Calculated properties

monoclinic TaNb2VO10 in Pm, [010] axis strained uniaxially by +1.2% by RPBE → calculated minimum direct energy gap 1.648 eV
tetragonal Sr3HfTiO7 in I4mm by r2SCAN → calculated minimum direct energy gap 2.582 eV